First-principles data

formula  case  method  remark  Eb(H) at constant q = +1 (vs. free H atom, Eb > 0 means bound) [eV]
an O vacancy with added H near the interface of amorphous Al2O3 on amorphous InGaZnO4  5.1 Å into the amorphous Al2O3 from interface 1  hybrid DFT (HSE06)  one site in one model; not checked against measurements  3.86